First-principles data

When a surface Si atom (bonded to 3 O, and to O of the adsorbate; 3.8 Å below the adsorbate-free surface's top heavy atom) beside adsorbed atomic O on α-cristobalite SiO2(101) surface with 2.4 OSi(CH3)3 and 2.4 OH groups per nm² (coverage = 0.61/nm2) is calculated with PBEsol ΔSCF on r2SCAN+rVV10 geometries (remark: its lab check passed, but had no case like this; one of several forms of this termination; at best metastable, as a reacted form is lower; a bond of the surface opens), the Si 2p3/2 core-electron binding energy (CEBE) from the adsorbate-free substrate's vacuum level on a scale anchored to one measured line is 107.56 eV and the Si 2p3/2 core-level shift with respect to the substrate line is -0.02 eV.
We ran RPBE ΔSCF on r2SCAN+rVV10 geometries on a surface Si atom (bonded to 4 Ni and Si, and to Cl of the adsorbate; 0.1 Å above the adsorbate-free surface's top heavy atom; one of 2 alike) beside reacted Cl2 (split into 2 × Cl (on Si)) on bare (010) surface of NiSi (space group Pnma, b < a and b < c) (coverage = 0.89/nm2) (remark: its lab check passed, but had no case like this; the thin slab distorts; the surface is metastable, as it has a lower form; other products may be lower) and found that its Si 2p3/2 binding energy (referenced to the Fermi level, calibrated to one measured line) is 99.89 eV and its Si 2p3/2 core-level shift with respect to the substrate line is 0.22 eV.
We ran HSE06 ΔSCF on r2SCAN+rVV10 geometries on a surface Si atom (bonded to N and 2 Si, and to O of the adsorbate; 1.5 Å below the adsorbate-free surface's top heavy atom) beside reacted acetylacetone (enol) (inserted into a surface Si-Si bond) on NH2/H-terminated Si(100)-(2×1) (one of each per dimer, all NH2 on the same side of the dimer row) (coverage = 0.85/nm2) (remark: other products may be lower) and found that its Si 2p3/2 core-electron binding energy (CEBE) from the adsorbate-free substrate's vacuum level on a scale anchored to one measured line is 104.83 eV and its Si 2p3/2 core-level shift with respect to the substrate line is 1.47 eV.
When a surface Si atom (bonded to 3 Co, and to O of the adsorbate; level with the adsorbate-free surface's top heavy atom) beside intact adsorbed NO on pristine CoSi2(111) terminated by a complete Si–Co–Si triple layer (coverage = 0.91/nm2) is calculated with PBEsol ΔSCF on r2SCAN+rVV10 geometries (remark: its lab check passed, but had no case like this), the Si 2p3/2 binding energy (referenced to the Fermi level, calibrated to one measured line) is 99.66 eV and the Si 2p3/2 core-level shift with respect to the substrate line is 0.09 eV.
We ran r2SCAN ΔSCF on r2SCAN+rVV10 geometries on a Si atom (bonded to 4 Cl, and to N of the surface) of intact adsorbed SiCl4 on amorphous Si3N4 slab terminated by NH2 (4.3 nm⁻²) and NH (4.3 nm⁻²) (coverage = 0.86/nm2) (remark: its lab check passed, but had no case like this; one small patch, and a learned potential made the glass; the surface is metastable, as it has a lower form; a bond of the surface opens) and found that its Si 2p3/2 core-electron binding energy (CEBE) from the adsorbate-free substrate's vacuum level on a scale anchored to one measured line is 106.78 eV, its Si 2p3/2 core-level shift with respect to the substrate line is 1.55 eV, its initial-state component of the Si 2p3/2 binding energy shift with respect to the substrate line is 1.47 eV and its Si 2p3/2 final-state shift vs. the substrate line is 0.08 eV.
We ran PBEsol ΔSCF on r2SCAN+rVV10 geometries on a surface Si atom (bonded to 3 C, and to Hf of the adsorbate; 0.2 Å above the adsorbate-free surface's top heavy atom) beside the adsorbed product of the step Si-H* + Hf(NMe2)4 → Si-Hf(NMe2)3* + HNMe2 on 4H-SiC(0001), with one H on each top Si atom (coverage 1.02 per nm²) (remark: its lab check passed, but had no case like this; the product may have lower forms) and found that its Si 2p3/2 core-electron binding energy (CEBE) from the adsorbate-free substrate's vacuum level on a scale anchored to one measured line is 104.82 eV and its Si 2p3/2 core-level shift with respect to the substrate line is -0.76 eV.
We ran r2SCAN ΔSCF on r2SCAN+rVV10 geometries on a Si atom (in C8H21N2Si; bonded to H and 2 N, and to Si of the surface) of reacted SiH2(NHtBu)2 (split into C8H21N2Si (on Si and Ti) and H (on Si)) on pristine (001) facet of C54-type TiSi2 (coverage = 0.64/nm2) (remark: its lab check passed, but had no case like this; the thin slab distorts; the surface is metastable, as it has a lower form; other products may be lower) and found that its Si 2p3/2 binding energy (referenced to the Fermi level, calibrated to one measured line) is 101.20 eV, its Si 2p3/2 core-level shift with respect to the substrate line is 2.22 eV, its initial-state component of the Si 2p3/2 binding energy shift with respect to the substrate line is 1.44 eV and its Si 2p3/2 final-state shift vs. the substrate line is 0.78 eV.